{"compound": "Hg3STe2", "space_group": "No. 36", "system": "(010) slab, thickness t = 11.5 Å", "method": "PBEsol", "surface energy γ [J/m²]": 0.16}
{"compound": "CdSnO3", "space_group": "No. 11", "system": "(010) slab, thickness t = 6.5 Å", "method": "SG4", "remark": "doubtful: it includes the strain energy of another functional's geometry", "surface energy γ [J/m²]": 1.03}
{"compound": "CsTiO6I", "space_group": "No. 149", "system": "(11-20) slab, thickness t = 7.8 Å", "method": "vdW-DF2", "remark": "doubtful: it includes the strain energy of another functional's geometry", "surface energy γ [J/m²]": 0.55}
{"compound": "Al2GaP2As", "space_group": "No. 44", "system": "(010) slab, thickness t = 7.8 Å", "method": "LDA", "remark": "doubtful: it includes the strain energy of another functional's geometry", "surface energy γ [J/m²]": 0.97}
{"compound": "SrPt2Si", "space_group": "P6222", "system": "(11-20) surface, 10.3 Å film", "method": "r²SCAN", "surface energy γ [J/m²]": 1.37}
{"compound": "ordered CdS0.5Te0.5", "space_group": "No. 26", "system": "(010) slab, thickness t = 7.5 Å", "method": "SevenNet-0+D3(BJ) (machine-learned potential)", "surface energy γ [J/m²]": 0.34}
{"compound": "Cu3Sn", "space_group": "No. 194", "system": "(10-10) slab, thickness t = 4.8 Å", "method": "MACE-MPA-0 (machine-learned potential)", "surface energy γ [J/m²]": 0.69}
{"compound": "RaCd2P2", "space_group": "No. 139", "system": "(101) slab, thickness t = 12.2 Å", "method": "PBEsol", "surface energy γ [J/m²]": 0.66}
{"compound": "Cs2SnCl6", "space_group": "No. 164", "system": "(10-10) slab, thickness t = 12.5 Å", "method": "PET-MAD-S 1.6+D3(BJ) (machine-learned potential)", "surface energy γ [J/m²]": 0.20}
{"compound": "ordered CsCl0.75Br0.25", "space_group": "No. 139", "system": "(100) slab, thickness t = 3.5 Å", "method": "MACE-MPA-0 (machine-learned potential)", "surface energy γ [J/m²]": 0.12}
{"compound": "Ti3Zn2N", "space_group": "P4132", "system": "(001) surface, 10.1 Å film", "method": "HISS", "remark": "doubtful: it includes the strain energy of another functional's geometry", "surface energy γ [J/m²]": 2.19}
{"compound": "Sc3Hf4Zr4", "space_group": "No. 71", "system": "(110) slab, thickness t = 7.7 Å", "method": "PET-OMat-S (machine-learned potential)", "surface energy γ [J/m²]": 1.38}